Simulation summary

When the aqueous equilibrium [Cd(HO2)2(H2O)4] + HO2⁻ ⇌ [Cd(HO2)3(H2O)2]⁻ + 2 H2O (ligand, in any protonation state: peroxide) is calculated with DLPNO-CCSD(T)/CBS//B3LYP-D4 plus ωB97M-V/SMD solvation with no outer waters (remark: the same calculation in ωB97M-V/SMD missed its lab check; the method's mean absolute error on like measurements is 9.5 log units), the log10 of the association constant at 25 °C is 7.7.
We ran BEEF-vdW on rev-vdW-DF2 geometries on an ordered monolayer of the thiol C6H6S (R-SH → RS* + ½ H2, R = phenyl) on clean tungsten (110) surface (molecules packed at 3.54 per nm², 1 to a cell) (remark: not checked against measurements) and found that its per-molecule reaction energy ΔEr (from the uncoated surface and gaseous reactant, ΔEr < 0 favorable) is -2.32 eV and its bare-substrate work function is 5.06 eV.
We ran harmonic transition-state theory on rev-vdW-DF2 on the reaction Al(CH3)2ClI* + TaI4* → Ta(CH3)I4* + Al(CH3)ClI* on Al-terminated Al3Ta(110) (remark: this method missed its lab check on barriers; only an estimate, as no saddle converged) and found that its log10 of the forward rate coefficient in s⁻¹ per surface site at 200 °C, for unit coverages of the reactants is -7.6, its log10 of the forward rate coefficient in s⁻¹ per surface site at 300 °C, for unit coverages of the reactants is -4.2, its log10 of the forward rate coefficient in s⁻¹ per surface site at 400 °C, for unit coverages of the reactants is -1.8 and its log10 of the reverse reaction rate per site in s⁻¹ at unit coverages and 300 °C is 2.2.
When an O atom (bonded to 2 In and 1 Zn; 3.94 Å from the defect) at an O vacancy holding one H (charge +1; as H on metal; the missing O was bonded to 2 In and 1 Ga; nearest metals Ga at 1.7 Å, In at 2.0 Å, In at 2.4 Å, Ga at 3.3 Å and Zn at 3.8 Å) in InGaZnO₄ (amorphous, low density, 4.75 g/cm³) is calculated with LAK on r²SCAN geometries (remark: such values missed their lab check; a learned potential made the glass), the nuclear quadrupole coupling constant C_Q of ¹⁷O is 4.07 MHz.